First-principles data

Within rSCAN, rock-salt AgCl (initial space group P21/m) is found to have an energy relative to the rocksalt structure of 0.00 meV/atom.

Within SCAN, wurtzite LiCl is found to have an energy relative to the rocksalt structure of 12.86 meV/atom.

MgO in R-3m was studied in GGA-PBE, where its energy relative to the rocksalt structure equals 60.06 meV/atom.

Within vdW-DF-C09, rock-salt AgBr in Fm-3m (initial space group P21/m) is found to have an energy relative to the rocksalt structure of 0.13 meV/atom.

GeTe in F-43m was studied in rev-vdW-DF2, where its energy relative to the rocksalt structure equals 305.5 meV/atom.

Within r²SCAN, KCl in P6_3/mmc (remark: doubtful: it includes the strain energy of another functional's geometry) is found to have an energy relative to the rocksalt structure of 65.54 meV/atom.

zinc-blende CdTe in F-43m was studied in r²SCAN, where its energy relative to the rocksalt structure equals -169.8 meV/atom.

Within GGA-PBE, RbBr in P6_3/mmc is found to have an energy relative to the rocksalt structure of 40.91 meV/atom.

KBr in F-43m was studied in BLYP, where its energy relative to the rocksalt structure equals 64.90 meV/atom.

Within PET-MAD-S 1.6 (machine-learned potential), GeS in R3m (remark: doubtful: it includes the strain energy of another functional's geometry) is found to have an energy relative to the rocksalt structure of -22.30 meV/atom.

Within PBE+D3, InTe in Pm-3m is found to have an energy relative to the rocksalt structure of 262.4 meV/atom.

WC-type VN was studied in PET-MAD-S 1.6 (machine-learned potential), where its energy relative to the rocksalt structure equals -216.4 meV/atom.

Within PBE+D3(BJ), LiBr in Pm-3m is found to have an energy relative to the rocksalt structure of 268.1 meV/atom.

YN in P-6m2 was studied in GGA-PBE, where its energy relative to the rocksalt structure equals 472.4 meV/atom.

Within GGA-PBEsol, HfN in P6_3mc (remark: doubtful: it includes the strain energy of another functional's geometry) is found to have an energy relative to the rocksalt structure of 512.4 meV/atom.

Within LDA, GeSb in P63/mmc (remark: doubtful) is found to have an energy relative to the rocksalt structure of 34.98 meV/atom.

zinc-blende ScN was studied in GGA-PBEsol, where its energy relative to the rocksalt structure equals 374.3 meV/atom.

VC in P6_3/mmc (initially wurtzite) was studied in WC (remark: doubtful: it includes the strain energy of another functional's geometry), where its energy relative to the rocksalt structure equals 143.4 meV/atom.

Within r²SCAN, PbSe in F-43m (remark: doubtful: it includes the strain energy of another functional's geometry) is found to have an energy relative to the rocksalt structure of 246.0 meV/atom.

zinc-blende TiC in F-43m was studied in GGA-PBE, where its energy relative to the rocksalt structure equals 676.5 meV/atom.

SnTe in F-43m was studied in PET-OMAD-S (machine-learned potential), where its energy relative to the rocksalt structure equals 361.7 meV/atom.

Within GGA-PBE, AsTe in P6_3/mmc (atoms initially in the NiAs-type arrangement) (remark: doubtful) is found to have an energy relative to the rocksalt structure of 104.4 meV/atom.

Within revPBE, NbN in P6_3mc (remark: doubtful: it includes the strain energy of another functional's geometry) is found to have an energy relative to the rocksalt structure of 191.9 meV/atom.

wurtzite LiF in P63mc was studied in LDA, where its energy relative to the rocksalt structure equals 47.55 meV/atom.

Within SCAN, zinc-blende MgS is found to have an energy relative to the rocksalt structure of 25.59 meV/atom.

LuSe in P6_3/mmc was studied in GGA-PBEsol (remark: doubtful), where its energy relative to the rocksalt structure equals 30.31 meV/atom.

B3 TiN was studied in MEAM (force field), where its energy relative to the rocksalt structure equals 1752 meV/atom.

ZrN in P6_3/mmc (initial space group P-3m1) was studied in PET-OMat-S (machine-learned potential), where its energy relative to the rocksalt structure equals 46.39 meV/atom.

Within GGA-PBE, SnSe in F-43m is found to have an energy relative to the rocksalt structure of 234.9 meV/atom.

Within GGA-PBE, TaC in P63/mmc (remark: doubtful: it includes the strain energy of another functional's geometry) is found to have an energy relative to the rocksalt structure of 177.1 meV/atom.

CsBr in P6_3/mmc was studied in PBE+D4+SOC (remark: doubtful: it includes the strain energy of another functional's geometry), where its energy relative to the rocksalt structure equals 65.38 meV/atom.

BaS in P6_3/mmc (atoms initially in the NiAs-type arrangement) was studied in PET-OMAD-S (machine-learned potential), where its energy relative to the rocksalt structure equals 97.26 meV/atom.